Relaxed structures from a DFT study of BH2 adsorbed on Mo(321) precovered with 3.0 (CH3)3CN per nm²

They can include metastable forms and reference structures, such as a clean host or a free molecule. Learned potentials proposed many of the starting structures, and made any amorphous part.

A slab (BC20H47Mo99N5), relaxed in rev-vdW-DF2 with the first 45 atoms held:
172
Lattice="13.6343 0 0 -5.9991 12.2436 0 0 0 27.5" pbc="T T F"
Mo 0 0 6
Mo 2.363 1.36 6
Mo 4.727 2.721 6
Mo 7.09 4.081 6
Mo 9.453 5.442 6
Mo -1.818 6.802 6
Mo 0.545 8.162 6
Mo 2.909 9.523 6
Mo 5.272 10.883 6
Mo 9.271 0.291 6.841
Mo 11.635 1.652 6.841
Mo 0.364 3.012 6.841
Mo 2.727 4.373 6.841
Mo 5.09 5.733 6.841
Mo 7.453 7.093 6.841
Mo -3.818 8.454 6.841
Mo -1.454 9.814 6.841
Mo 0.909 11.175 6.841
Mo 4.908 0.583 7.683
Mo 7.272 1.943 7.683
Mo 9.635 3.304 7.683
Mo -1.636 4.664 7.683
Mo 0.727 6.025 7.683
Mo 3.09 7.385 7.683
Mo 5.454 8.745 7.683
Mo 7.817 10.106 7.683
Mo -3.454 11.466 7.683
Mo 0.545 0.875 8.525
Mo 2.909 2.235 8.525
Mo 5.272 3.595 8.525
Mo 7.635 4.956 8.525
Mo 9.998 6.316 8.525
Mo -1.272 7.677 8.525
Mo 1.091 9.037 8.525
Mo 3.454 10.397 8.525
Mo 5.817 11.758 8.525
Mo 9.817 1.166 9.366
Mo 12.18 2.526 9.366
Mo 0.909 3.887 9.366
Mo 3.272 5.247 9.366
Mo 5.636 6.608 9.366
Mo 7.999 7.968 9.366
Mo -3.272 9.328 9.366
Mo -0.909 10.689 9.366
Mo 1.454 12.049 9.366
Mo 3.09 0.113 10.216
Mo 5.45 1.469 10.201
Mo 7.827 2.832 10.222
Mo 10.189 4.193 10.197
Mo -1.075 5.556 10.214
Mo 1.292 6.918 10.213
Mo 3.638 8.265 10.238
Mo 5.997 9.641 10.219
Mo -5.279 10.987 10.212
Mo 1.116 1.775 11.037
Mo 5.858 4.494 11.037
Mo 12.379 0.405 11.081
Mo 3.467 3.138 11.066
Mo 8.203 5.841 11.073
Mo -3.056 7.227 11.056
Mo -0.71 8.588 11.074
Mo 1.672 9.937 11.094
Mo 4.023 11.295 11.071
Mo 8.012 0.693 11.889
Mo 10.369 2.053 11.911
Mo -0.885 3.413 11.886
Mo 1.482 4.786 11.914
Mo 3.859 6.135 11.906
Mo 6.211 7.498 11.914
Mo 8.557 8.849 11.86
Mo -2.756 10.25 11.902
Mo -0.344 11.594 11.902
Mo 6.004 2.372 12.74
Mo 10.721 5.065 12.708
Mo 3.627 1.023 12.756
Mo 8.376 3.702 12.782
Mo -0.471 6.422 12.752
Mo 4.29 9.146 12.788
Mo 6.589 10.543 12.787
Mo -4.704 11.871 12.751
Mo 1.85 7.837 12.882
Mo 12.959 1.269 13.452
Mo 4.068 3.979 13.464
Mo 8.767 6.711 13.48
Mo -2.514 8.012 13.524
Mo -0.294 9.469 13.522
Mo 2.188 10.734 13.536
Mo 1.596 2.614 13.56
Mo 6.381 5.332 13.569
Mo 4.488 12.119 13.602
Mo 6.107 0.197 14.221
Mo 10.928 2.794 14.229
Mo 2.077 5.515 14.244
Mo 6.843 8.303 14.24
Mo 8.374 1.467 14.251
Mo -0.512 4.283 14.316
Mo 4.337 6.899 14.298
Mo -2.223 11.085 14.326
Mo -4.572 9.703 14.351
B -1.951 6.052 14.582
N 1.42 9.073 14.588
H -2.341 7.109 15.228
N 10.135 1.21 15.316
N 1.325 3.844 15.293
N 6.155 6.599 15.314
H -1.453 5.407 15.606
N -3.41 10.446 15.796
H 3.262 1.945 15.948
H 3.856 3.622 16.05
H 1.116 6.723 16.006
H 8.39 5.177 16.051
H -0.344 7.716 16.147
C 1.501 8.868 16.06
H 3.613 9.479 16.099
H 3.322 7.696 16.161
H 8.655 6.926 16.33
H 12.518 0.605 16.389
H 0.888 1.428 16.417
H 1.301 11.019 16.419
C 3.212 2.869 16.544
H 6.119 4.144 16.515
C 0.702 7.638 16.475
C 2.955 8.697 16.506
H -0.213 10.101 16.529
H 5.512 11.393 16.494
C 1.773 3.391 16.642
C 8.127 6.029 16.702
C 6.608 6.26 16.694
C 10.413 1.011 16.764
C 0.861 10.072 16.77
C 11.671 0.153 16.924
H 11.394 2.967 16.922
H 3.141 11.527 17.033
C 0.865 2.264 17.134
H -0.171 2.619 17.223
C 5.911 4.991 17.189
H 4.823 5.146 17.228
H 6.67 8.371 17.24
H 8.294 0.839 17.273
H 9.659 2.975 17.336
H 2.404 5.36 17.345
H 8.092 9.818 17.288
C -3.454 10.424 17.264
C 9.241 0.296 17.439
C 10.591 2.392 17.418
H -3.541 8.246 17.366
H -1.892 8.906 17.429
H -5.295 11.577 17.377
H 3.023 0.288 17.497
H 3.64 2.671 17.542
H -1.549 11.469 17.521
C 1.71 4.556 17.637
C 6.252 7.428 17.626
H 0.741 7.494 17.566
H 3.034 8.679 17.606
H 0.692 4.971 17.679
H 8.493 5.816 17.72
H 5.162 7.544 17.703
C -4.908 10.608 17.72
C -2.926 9.067 17.762
C -2.598 11.56 17.841
H 0.98 10.005 17.864
H 11.943 0.042 17.986
H 1.194 1.895 18.119
H 6.26 4.728 18.201
H 9.409 0.22 18.525
H 10.851 2.295 18.484
H 1.99 4.211 18.645
H 6.656 7.26 18.637
H -4.99 10.56 18.818
H -2.95 9.028 18.863
H -2.625 11.544 18.942

A slab (BC20H47Mo99N5), relaxed in rev-vdW-DF2 with the first 45 atoms held:
172
Lattice="13.6343 0 0 -5.9991 12.2436 0 0 0 27.5" pbc="T T F"
Mo 0 0 6
Mo 2.363 1.36 6
Mo 4.727 2.721 6
Mo 7.09 4.081 6
Mo 9.453 5.442 6
Mo -1.818 6.802 6
Mo 0.545 8.162 6
Mo 2.909 9.523 6
Mo 5.272 10.883 6
Mo 9.271 0.291 6.841
Mo 11.635 1.652 6.841
Mo 0.364 3.012 6.841
Mo 2.727 4.373 6.841
Mo 5.09 5.733 6.841
Mo 7.453 7.093 6.841
Mo -3.818 8.454 6.841
Mo -1.454 9.814 6.841
Mo 0.909 11.175 6.841
Mo 4.908 0.583 7.683
Mo 7.272 1.943 7.683
Mo 9.635 3.304 7.683
Mo -1.636 4.664 7.683
Mo 0.727 6.025 7.683
Mo 3.09 7.385 7.683
Mo 5.454 8.745 7.683
Mo 7.817 10.106 7.683
Mo -3.454 11.466 7.683
Mo 0.545 0.875 8.525
Mo 2.909 2.235 8.525
Mo 5.272 3.595 8.525
Mo 7.635 4.956 8.525
Mo 9.998 6.316 8.525
Mo -1.272 7.677 8.525
Mo 1.091 9.037 8.525
Mo 3.454 10.397 8.525
Mo 5.817 11.758 8.525
Mo 9.817 1.166 9.366
Mo 12.18 2.526 9.366
Mo 0.909 3.887 9.366
Mo 3.272 5.247 9.366
Mo 5.636 6.608 9.366
Mo 7.999 7.968 9.366
Mo -3.272 9.328 9.366
Mo -0.909 10.689 9.366
Mo 1.454 12.049 9.366
Mo 3.089 0.112 10.222
Mo 5.437 1.475 10.203
Mo 7.817 2.831 10.218
Mo 10.187 4.189 10.2
Mo -1.082 5.557 10.217
Mo 1.286 6.914 10.211
Mo 3.635 8.268 10.236
Mo 5.998 9.64 10.214
Mo -5.272 10.991 10.213
Mo 1.117 1.774 11.048
Mo 5.856 4.49 11.036
Mo 12.389 0.418 11.068
Mo 3.469 3.133 11.071
Mo 8.201 5.847 11.071
Mo -3.052 7.231 11.053
Mo -0.706 8.593 11.082
Mo 1.664 9.93 11.094
Mo 4.014 11.299 11.081
Mo 7.981 0.707 11.831
Mo 10.348 2.057 11.902
Mo -0.903 3.404 11.897
Mo 1.468 4.777 11.913
Mo 3.846 6.128 11.894
Mo 6.204 7.485 11.915
Mo 8.557 8.855 11.857
Mo -2.744 10.256 11.916
Mo -0.341 11.596 11.91
Mo 10.71 5.058 12.715
Mo 3.632 1.018 12.777
Mo 6.033 2.352 12.755
Mo 8.38 3.7 12.753
Mo -0.473 6.426 12.756
Mo 4.287 9.12 12.782
Mo 6.599 10.519 12.767
Mo -4.709 11.873 12.761
Mo 1.842 7.824 12.862
Mo 12.891 1.259 13.461
Mo 4.061 3.98 13.452
Mo 8.763 6.721 13.472
Mo -2.506 8.018 13.521
Mo -0.265 9.476 13.55
Mo 2.179 10.773 13.523
Mo 4.493 12.127 13.46
Mo 1.582 2.594 13.559
Mo 6.368 5.341 13.563
Mo 6.171 0.212 14.222
Mo 2.056 5.462 14.242
Mo 6.851 8.304 14.242
Mo 8.504 1.489 14.32
Mo 10.871 2.837 14.335
Mo -0.546 4.283 14.321
Mo 4.313 6.912 14.295
Mo -4.572 9.704 14.346
Mo -2.203 11.074 14.341
B -1.965 6.068 14.582
N 1.506 9.08 14.57
H -2.309 7.136 15.23
N 1.257 3.829 15.296
N 6.123 6.609 15.303
H -1.504 5.394 15.604
N 9.696 2.164 15.782
N -3.399 10.418 15.795
H 3.846 8.802 15.898
H 0.517 7.02 16.013
H 3.001 7.147 16.004
C 1.668 8.87 16.036
H 2.955 1.813 16.131
H 8.123 4.864 16.131
H 8.662 6.569 16.195
H 3.703 3.412 16.344
H 0.475 1.517 16.446
C 3.02 8.222 16.357
H -0.44 8.472 16.353
H 2.46 10.861 16.439
C 0.531 7.986 16.547
H 0.683 10.743 16.547
H 5.761 4.263 16.644
C 2.933 2.73 16.744
C 1.55 3.389 16.688
C 8.012 5.814 16.68
C 6.554 6.285 16.688
C 1.629 10.219 16.769
H 4.199 12.067 16.983
C 0.488 2.38 17.131
H -0.508 2.844 17.101
H 7.046 8.363 17.126
H 7.833 0.819 17.221
H 11.617 0.877 17.162
C 9.71 1.938 17.232
C 5.676 5.17 17.265
H 2.272 5.346 17.327
H 4.618 5.475 17.281
H 9.47 8.315 17.327
C -3.436 10.367 17.261
H 8.016 10.411 17.299
H 3.193 8.164 17.443
H -2.392 8.451 17.364
H -4.853 12.008 17.436
C 10.59 0.704 17.515
H 7.642 2.566 17.524
H -1.309 10.735 17.544
H -2.301 12.217 17.487
H 11.301 3.393 17.568
C 1.507 4.607 17.619
H 0.52 5.092 17.573
C 6.436 7.549 17.554
H 0.629 7.799 17.629
H 5.395 7.896 17.609
C 8.277 1.691 17.731
H 8.377 5.678 17.71
C -3.326 8.905 17.724
C -4.772 10.958 17.742
H 3.203 2.471 17.781
H 9.666 4.043 17.788
C -2.27 11.177 17.845
H 1.702 10.075 17.86
C 10.297 3.162 17.95
H 0.681 2.026 18.156
H 5.982 4.922 18.294
H 10.617 0.485 18.594
H 6.794 7.359 18.578
H 1.703 4.307 18.66
H 8.264 1.496 18.815
H -3.345 8.846 18.824
H -4.852 10.9 18.84
H -2.314 11.186 18.947
H 10.371 2.975 19.033

A slab (BC20H47Mo99N5), relaxed in rev-vdW-DF2 with the first 45 atoms held:
172
Lattice="13.6343 0 0 -5.9991 12.2436 0 0 0 27.5" pbc="T T F"
Mo 0 0 6
Mo 2.363 1.36 6
Mo 4.727 2.721 6
Mo 7.09 4.081 6
Mo 9.453 5.442 6
Mo -1.818 6.802 6
Mo 0.545 8.162 6
Mo 2.909 9.523 6
Mo 5.272 10.883 6
Mo 9.271 0.291 6.841
Mo 11.635 1.652 6.841
Mo 0.364 3.012 6.841
Mo 2.727 4.373 6.841
Mo 5.09 5.733 6.841
Mo 7.453 7.093 6.841
Mo -3.818 8.454 6.841
Mo -1.454 9.814 6.841
Mo 0.909 11.175 6.841
Mo 4.908 0.583 7.683
Mo 7.272 1.943 7.683
Mo 9.635 3.304 7.683
Mo -1.636 4.664 7.683
Mo 0.727 6.025 7.683
Mo 3.09 7.385 7.683
Mo 5.454 8.745 7.683
Mo 7.817 10.106 7.683
Mo -3.454 11.466 7.683
Mo 0.545 0.875 8.525
Mo 2.909 2.235 8.525
Mo 5.272 3.595 8.525
Mo 7.635 4.956 8.525
Mo 9.998 6.316 8.525
Mo -1.272 7.677 8.525
Mo 1.091 9.037 8.525
Mo 3.454 10.397 8.525
Mo 5.817 11.758 8.525
Mo 9.817 1.166 9.366
Mo 12.18 2.526 9.366
Mo 0.909 3.887 9.366
Mo 3.272 5.247 9.366
Mo 5.636 6.608 9.366
Mo 7.999 7.968 9.366
Mo -3.272 9.328 9.366
Mo -0.909 10.689 9.366
Mo 1.454 12.049 9.366
Mo 3.091 0.111 10.218
Mo 5.447 1.468 10.2
Mo 7.825 2.833 10.219
Mo 10.19 4.194 10.196
Mo -1.076 5.557 10.213
Mo 1.291 6.918 10.208
Mo 3.641 8.267 10.236
Mo 5.997 9.642 10.22
Mo -5.277 10.986 10.214
Mo 1.117 1.773 11.036
Mo 5.855 4.493 11.032
Mo 12.377 0.407 11.083
Mo 3.466 3.137 11.062
Mo 8.203 5.843 11.074
Mo -3.052 7.229 11.055
Mo -0.705 8.59 11.078
Mo 1.674 9.937 11.099
Mo 4.022 11.3 11.085
Mo 8.004 0.694 11.876
Mo 10.365 2.054 11.913
Mo -0.883 3.415 11.88
Mo 1.48 4.783 11.906
Mo 3.863 6.137 11.898
Mo 6.21 7.497 11.916
Mo 8.558 8.849 11.859
Mo -2.748 10.247 11.912
Mo -0.344 11.587 11.907
Mo 6.001 2.378 12.732
Mo 10.721 5.067 12.71
Mo 3.628 1.019 12.764
Mo 8.371 3.708 12.765
Mo -0.467 6.425 12.751
Mo 4.296 9.151 12.793
Mo 6.587 10.551 12.796
Mo -4.706 11.87 12.751
Mo 1.855 7.829 12.858
Mo 12.947 1.271 13.45
Mo 1.6 2.603 13.548
Mo 4.071 3.984 13.46
Mo 8.773 6.717 13.479
Mo -2.504 8.016 13.525
Mo 6.375 5.337 13.572
Mo -0.268 9.461 13.552
Mo 2.189 10.74 13.551
Mo 4.478 12.138 13.628
Mo 6.093 0.182 14.216
Mo 8.36 1.469 14.236
Mo 10.93 2.792 14.232
Mo 2.067 5.486 14.225
Mo 6.849 8.309 14.241
Mo -0.513 4.287 14.311
Mo 4.336 6.918 14.304
Mo -4.575 9.704 14.348
Mo -2.219 11.074 14.342
B -1.945 6.059 14.582
N 1.489 9.04 14.581
H -2.303 7.124 15.23
N 1.313 3.827 15.281
N 6.176 6.59 15.308
N 10.043 1.362 15.391
H -1.464 5.398 15.604
N -3.424 10.445 15.8
H 3.836 8.781 15.873
H 3.393 2.103 16.001
H 0.587 6.882 15.979
H 3.045 7.099 16.015
C 1.656 8.783 16.038
H 3.808 3.832 16.14
H 8.217 4.886 16.065
H 8.753 6.591 16.165
H 1.056 1.356 16.303
C 3.033 8.181 16.349
H -0.433 8.285 16.321
C 0.555 7.843 16.524
H 2.379 10.771 16.468
C 3.228 3.013 16.602
C 1.74 3.385 16.637
C 8.117 5.819 16.643
H 0.605 10.606 16.588
H 5.89 4.245 16.701
C 6.652 6.278 16.686
C 1.566 10.108 16.8
H 11.959 0.152 16.893
C 10.103 1.283 16.875
H 4.501 11.383 16.861
H 11.725 2.747 16.958
H 8.116 0.359 17.051
C 0.947 2.149 17.063
H 7.122 8.362 17.081
H 8.12 2.136 17.178
H -0.119 2.38 17.167
H 10.103 3.443 17.183
C 10.933 0.061 17.282
C 5.809 5.162 17.305
H 7.998 10.121 17.293
C -3.479 10.427 17.267
C 8.674 1.218 17.441
C 10.74 2.574 17.415
H 2.135 5.391 17.399
H 4.75 5.457 17.352
H 3.223 8.142 17.433
H -3.874 8.284 17.358
H -2.148 8.707 17.445
H -5.152 11.822 17.388
H 3.347 0.191 17.464
C 6.538 7.547 17.541
H -1.437 11.133 17.545
H 3.627 2.845 17.616
C 1.504 4.521 17.639
H 0.451 4.843 17.616
H 0.651 7.645 17.604
H 5.492 7.878 17.619
H 8.51 5.652 17.661
C -4.897 10.811 17.724
C -3.154 9.009 17.766
C -2.458 11.42 17.841
H 1.656 9.951 17.887
H 1.316 1.77 18.03
H 6.152 4.94 18.328
H 4.979 12.204 18.379
H 8.695 1.144 18.541
H 10.87 2.523 18.509
H 6.929 7.38 18.557
H 1.749 4.192 18.661
H -4.979 10.769 18.822
H -3.198 8.969 18.867
H -2.507 11.44 18.942

A slab (BC20H47Mo99N5), relaxed in rev-vdW-DF2 with the first 45 atoms held:
172
Lattice="13.6343 0 0 -5.9991 12.2436 0 0 0 27.5" pbc="T T F"
Mo 0 0 6
Mo 2.363 1.36 6
Mo 4.727 2.721 6
Mo 7.09 4.081 6
Mo 9.453 5.442 6
Mo -1.818 6.802 6
Mo 0.545 8.162 6
Mo 2.909 9.523 6
Mo 5.272 10.883 6
Mo 9.271 0.291 6.841
Mo 11.635 1.652 6.841
Mo 0.364 3.012 6.841
Mo 2.727 4.373 6.841
Mo 5.09 5.733 6.841
Mo 7.453 7.093 6.841
Mo -3.818 8.454 6.841
Mo -1.454 9.814 6.841
Mo 0.909 11.175 6.841
Mo 4.908 0.583 7.683
Mo 7.272 1.943 7.683
Mo 9.635 3.304 7.683
Mo -1.636 4.664 7.683
Mo 0.727 6.025 7.683
Mo 3.09 7.385 7.683
Mo 5.454 8.745 7.683
Mo 7.817 10.106 7.683
Mo -3.454 11.466 7.683
Mo 0.545 0.875 8.525
Mo 2.909 2.235 8.525
Mo 5.272 3.595 8.525
Mo 7.635 4.956 8.525
Mo 9.998 6.316 8.525
Mo -1.272 7.677 8.525
Mo 1.091 9.037 8.525
Mo 3.454 10.397 8.525
Mo 5.817 11.758 8.525
Mo 9.817 1.166 9.366
Mo 12.18 2.526 9.366
Mo 0.909 3.887 9.366
Mo 3.272 5.247 9.366
Mo 5.636 6.608 9.366
Mo 7.999 7.968 9.366
Mo -3.272 9.328 9.366
Mo -0.909 10.689 9.366
Mo 1.454 12.049 9.366
Mo 3.089 0.102 10.241
Mo 5.449 1.477 10.218
Mo 7.813 2.829 10.215
Mo 10.177 4.192 10.197
Mo -1.097 5.548 10.198
Mo 1.282 6.908 10.214
Mo 3.648 8.28 10.216
Mo 6.021 9.643 10.222
Mo -5.257 10.998 10.212
Mo 8.211 5.864 11.05
Mo -0.692 8.581 11.034
Mo 12.392 0.42 11.069
Mo 1.122 1.771 11.106
Mo 3.474 3.128 11.075
Mo 5.834 4.48 11.081
Mo -3.077 7.218 11.054
Mo 1.655 9.922 11.062
Mo 4.034 11.31 11.064
Mo 7.993 0.686 11.85
Mo 10.333 2.079 11.9
Mo -0.893 3.432 11.89
Mo 1.473 4.763 11.893
Mo 3.825 6.127 11.906
Mo 6.204 7.485 11.892
Mo 8.579 8.877 11.931
Mo -2.693 10.232 11.894
Mo -0.34 11.572 11.917
Mo 10.704 5.075 12.717
Mo -0.495 6.466 12.718
Mo 4.199 9.179 12.745
Mo 3.738 0.983 12.792
Mo 6.034 2.371 12.792
Mo 8.38 3.707 12.752
Mo 1.851 7.787 12.788
Mo 6.577 10.489 12.767
Mo -4.707 11.9 12.885
Mo 12.782 1.316 13.53
Mo 6.419 5.326 13.451
Mo -2.458 8.012 13.491
Mo -0.148 9.424 13.55
Mo 2.248 10.805 13.462
Mo 4.534 12.165 13.457
Mo 1.637 2.553 13.553
Mo 3.95 3.943 13.604
Mo 8.687 6.689 13.631
Mo 6.29 0.138 14.248
Mo 4.375 6.9 14.203
Mo 6.601 8.28 14.246
Mo 10.852 2.893 14.349
Mo -0.464 4.351 14.276
Mo 1.859 5.517 14.264
Mo -4.466 9.579 14.255
Mo -2.206 10.975 14.291
Mo 8.515 1.533 14.353
N 0.868 0.884 14.589
B -1.98 6.066 14.571
H -2.29 7.148 15.209
N 3.617 5.288 15.317
N -0.383 10.661 15.304
N 8.347 8.021 15.358
H -1.429 5.427 15.57
N 9.697 2.209 15.818
H 2.159 9.963 16.034
H 8.07 10.749 15.976
C 0.95 0.63 16.054
H 3.097 1.086 16.062
H 0.447 8.133 16.055
H -3.327 11.562 16.124
H 6.673 11.821 16.083
H 6.036 5.357 16.432
H 8.102 5.585 16.425
C 7.706 11.686 16.442
C 2.394 0.348 16.476
H 0.926 2.77 16.472
H 5.49 3.667 16.502
H -0.655 1.98 16.572
H 9.806 6.033 16.636
C 0.077 10.203 16.647
H -1.187 8.421 16.695
H 1.766 11.577 16.705
C 0.413 1.857 16.805
C 3.901 5.126 16.767
C 8.446 7.71 16.812
C -0.131 8.691 16.814
C 1.571 10.499 16.807
H 3.09 3.12 16.878
C 5.35 4.666 16.948
C 8.786 6.23 16.997
H 4.234 7.287 16.985
H 6.296 7.441 16.991
H -3.127 8.379 16.989
H 3.706 12.179 17.208
H 7.577 1.502 17.324
C 9.673 2.122 17.284
H 1.921 4.404 17.3
H 6.845 9.103 17.341
H 11.298 0.683 17.444
C 2.971 4.085 17.389
H 2.582 6.754 17.364
H 7.826 3.258 17.464
C 3.645 6.48 17.454
C 7.094 8.036 17.459
C -4.091 8.545 17.486
H -4.321 9.62 17.45
H 7.704 11.54 17.535
H 2.5 0.316 17.573
H 11.584 3.139 17.579
H 10.173 4.217 17.61
H -0.613 12.049 17.586
C 10.235 0.754 17.711
H -1.778 10.697 17.68
C -0.712 10.96 17.726
C 8.222 2.278 17.768
H 0.206 8.367 17.812
H 1.939 10.167 17.793
H 0.534 1.748 17.895
C 10.538 3.228 17.905
H 5.629 4.623 18.013
H 8.729 5.949 18.062
H 3.203 3.949 18.458
H 3.909 6.44 18.523
H 7.102 7.802 18.537
H -3.989 8.255 18.545
H -0.338 10.701 18.729
H 10.142 0.624 18.802
H 8.16 2.195 18.865
H 10.516 3.161 19.005

A slab (C20H45Mo99N5), relaxed in rev-vdW-DF2 with the first 45 atoms held:
169
Lattice="13.6343 0 0 -5.9991 12.2436 0 0 0 27.5" pbc="T T F"
Mo 0 0 6
Mo 2.363 1.36 6
Mo 4.727 2.721 6
Mo 7.09 4.081 6
Mo 9.453 5.442 6
Mo -1.818 6.802 6
Mo 0.545 8.162 6
Mo 2.909 9.523 6
Mo 5.272 10.883 6
Mo 9.271 0.291 6.841
Mo 11.635 1.652 6.841
Mo 0.364 3.012 6.841
Mo 2.727 4.373 6.841
Mo 5.09 5.733 6.841
Mo 7.453 7.093 6.841
Mo -3.818 8.454 6.841
Mo -1.454 9.814 6.841
Mo 0.909 11.175 6.841
Mo 4.908 0.583 7.683
Mo 7.272 1.943 7.683
Mo 9.635 3.304 7.683
Mo -1.636 4.664 7.683
Mo 0.727 6.025 7.683
Mo 3.09 7.385 7.683
Mo 5.454 8.745 7.683
Mo 7.817 10.106 7.683
Mo -3.454 11.466 7.683
Mo 0.545 0.875 8.525
Mo 2.909 2.235 8.525
Mo 5.272 3.595 8.525
Mo 7.635 4.956 8.525
Mo 9.998 6.316 8.525
Mo -1.272 7.677 8.525
Mo 1.091 9.037 8.525
Mo 3.454 10.397 8.525
Mo 5.817 11.758 8.525
Mo 9.817 1.166 9.366
Mo 12.18 2.526 9.366
Mo 0.909 3.887 9.366
Mo 3.272 5.247 9.366
Mo 5.636 6.608 9.366
Mo 7.999 7.968 9.366
Mo -3.272 9.328 9.366
Mo -0.909 10.689 9.366
Mo 1.454 12.049 9.366
Mo 3.093 0.113 10.218
Mo 5.438 1.476 10.203
Mo 7.817 2.829 10.216
Mo 10.188 4.195 10.219
Mo -1.077 5.563 10.231
Mo 1.285 6.914 10.216
Mo 3.633 8.268 10.236
Mo 5.995 9.64 10.214
Mo -5.27 10.992 10.213
Mo 1.122 1.777 11.041
Mo 5.856 4.488 11.037
Mo 12.39 0.412 11.066
Mo 3.474 3.132 11.069
Mo 8.197 5.845 11.067
Mo -3.051 7.23 11.067
Mo -0.693 8.583 11.075
Mo 1.661 9.93 11.096
Mo 4.014 11.299 11.086
Mo 7.981 0.712 11.831
Mo 8.539 8.854 11.848
Mo 10.35 2.054 11.909
Mo -0.907 3.396 11.902
Mo 1.459 4.792 11.912
Mo 3.845 6.128 11.891
Mo 6.197 7.485 11.915
Mo -2.737 10.239 11.914
Mo -0.338 11.598 11.907
Mo -4.7 11.866 12.749
Mo 3.637 1.013 12.774
Mo 6.04 2.359 12.758
Mo 8.392 3.708 12.755
Mo 10.734 5.084 12.765
Mo -0.516 6.404 12.787
Mo 4.279 9.121 12.785
Mo 6.593 10.517 12.769
Mo 1.842 7.819 12.858
Mo 12.899 1.236 13.445
Mo 1.606 2.593 13.537
Mo 4.056 3.983 13.451
Mo 8.778 6.733 13.458
Mo -2.54 8.073 13.461
Mo -0.271 9.454 13.549
Mo 2.169 10.769 13.529
Mo 4.493 12.122 13.467
Mo 6.372 5.347 13.565
Mo 6.177 0.208 14.221
Mo 2.061 5.463 14.243
Mo 6.846 8.311 14.241
Mo 8.503 1.486 14.317
Mo 10.885 2.867 14.327
Mo -0.501 4.174 14.273
Mo 4.312 6.909 14.295
Mo -4.569 9.697 14.344
Mo -2.196 11.069 14.335
N 1.5 9.07 14.571
N 1.285 3.842 15.306
N 6.122 6.608 15.299
N 9.716 2.154 15.768
N -3.382 10.39 15.791
H 3.833 8.788 15.902
H 0.511 6.99 16.005
H 2.996 7.129 16.003
C 1.656 8.848 16.036
H 2.982 1.815 16.134
H 8.097 4.839 16.138
H 8.666 6.532 16.172
H -0.455 8.437 16.33
H 0.514 1.485 16.404
H 3.713 3.415 16.385
C 3.009 8.203 16.359
C 0.517 7.958 16.537
H 0.669 10.721 16.547
H 2.447 10.835 16.454
C 1.556 3.371 16.691
H 5.739 4.278 16.664
C 8.005 5.798 16.674
C 6.554 6.291 16.685
C 2.943 2.722 16.76
C 1.611 10.194 16.776
H -0.509 2.793 17.036
H 4.204 12.046 16.955
H 11.626 0.848 17.144
C 0.494 2.345 17.093
H 7.071 8.368 17.102
H 7.842 0.804 17.189
C 9.723 1.916 17.216
C 5.664 5.192 17.275
H 4.61 5.509 17.29
H 9.452 8.287 17.308
H -2.408 8.386 17.307
C -3.415 10.324 17.257
H 8.037 10.406 17.293
H 2.243 5.326 17.376
H 3.181 8.143 17.445
C 10.597 0.677 17.494
H 7.656 2.549 17.508
C 6.454 7.564 17.54
H -1.283 10.659 17.545
H -4.802 11.985 17.468
H -2.254 12.155 17.499
H 11.316 3.364 17.573
C 1.487 4.571 17.645
H 0.494 5.045 17.6
H 0.604 7.776 17.621
H 5.417 7.923 17.596
C 8.287 1.669 17.708
H 8.377 5.669 17.703
C -3.324 8.853 17.696
C -4.741 10.928 17.75
H 3.197 2.447 17.798
H 9.681 4.018 17.787
C -2.238 11.112 17.849
C 10.309 3.133 17.948
H 1.676 10.046 17.866
H 0.658 1.987 18.123
H 5.969 4.952 18.306
H 10.621 0.451 18.572
H 6.814 7.38 18.565
H 1.675 4.253 18.683
H 8.27 1.465 18.791
H -3.32 8.776 18.796
H -4.823 10.847 18.846
H 10.375 2.939 19.03
H -2.284 11.112 18.95
